Calculated properties

We ran ωB97M-V//ωB97X-D3(BJ) on gaseous Rh(C2H4)2 (name: bis(ethylene)rhodium) and found that its rhodium 4d content of the orbital vacated by vertical electron removal is 98 % and its root-mean-square orbital radius r_rms of the electron removed by vertical ionization is 1.0 Å.

We ran PBE0-D3(BJ)//ωB97X-D3(BJ) on gaseous LuBr (name: lutetium monobromide) (remark: not checked against measurements) and found that its vertical ionization energy is 6.96 eV and its adiabatic IE is 6.91 eV.

When a surface O atom (bonded to 3 Hf, and to Zr of the adsorbate; 1.3 Å below the adsorbate-free surface's top heavy atom) beside reacted Zr(NMe2)4 (split into C6H18N3Zr (on Hf and O) and C2H7N (with H from the slab, with no bond to the surface)) on hydroxylated monoclinic HfO2(-111), with 2.3 terminal OH and 2.3 bridging OH per nm² (coverage 0.76 per nm²) is calculated with HSE06 ΔSCF on r2SCAN+rVV10 geometries (remark: its lab check passed, but had no case like this; other products may be lower), the O 1s core-level binding energy (CLBE, from the surface's pre-adsorption vacuum level, aligned to one measured peak) is 535.11 eV and the oxygen 1s core-electron binding energy shift (ΔCEBE) from the same level in the substrate is -0.08 eV.

When AlFI₂* → AlI₂* + F* on Al/Co-terminated CoAl(110) is calculated with harmonic transition-state theory on rev-vdW-DF2 (remark: this method missed its lab check on barriers; the barrier may be too low, as DFT didn't follow the whole path), the log10 of the fraction of gas-phase collisions with the surface that lead to reaction at 300 °C is 0.0.

When the reaction O-H* + MoO2Cl2 → O-MoO2Cl* + HCl at a full inhibitor layer of bis(dimethylamino)dimethylsilane (bound by SiMe2(NMe2)2 + H* → SiC4H12N* + C2H7N; 2.1 per nm²), less one molecule per cell, on amorphous SiO2 with 4.1 OH per nm² (1.45 nm² cell, gas at 10 Pa) is calculated with transition-state theory on HSE06-D3(BJ)//r2SCAN+rVV10 (remark: not checked against measurements; a higher saddle may lie on the way; an unconfirmed saddle; one patch of a glass that a learned potential made; the reference layer relaxed to a lower form; the slab has a lower form; with estimated vibrations), the Arrhenius activation energy for reaction from the adsorbed state (400 °C) is 0.81 eV, the log10(k/s⁻¹) from the adsorbed state at 400 °C is 7.1, the lg(k_rev/s⁻¹), T = 400 °C is 11.5 and the log10 of the reaction probability at 400 °C is -5.5.

When Be-doped InP (F-43m, 3.1×10²⁰ cm⁻³, 1.56% of In sites substituted) (periodic array of neutral dopants, at the undoped r2SCAN+rVV10 lattice, no spin-orbit coupling) is calculated with r²SCAN (remark: not checked against measurements), the relative band velocity at EF (doped/undoped, with the dopant-array band-folding correction) is 0.98, the spectral weight of the unfolded band at the Fermi surface is 98 %, the Be-derived fraction of the band at the Fermi level EF is 0.2 % and the pre-doping band weight on the replaced atom at EF is 0.4 %.

When an unsupported (100) film with a thickness of 1.21 nm, made of TaAs (I4₁md, #109) (7 atomic layers) is calculated with PBEsol + non-self-consistent spin-orbit coupling on rescaled r2SCAN geometries (remark: functionals differ widely on its moments), the DOS at EF is 0.486 states/(eV atom).

When the Be + Mn system (two neutral atoms in free space) (lowest electronic state found, spin-unrestricted) is calculated with scalar-relativistic MP2 (remark: less sure, as one determinant describes the pair poorly; unlike r2SCAN's), the net number of unpaired electrons at 1.6 Å is 5.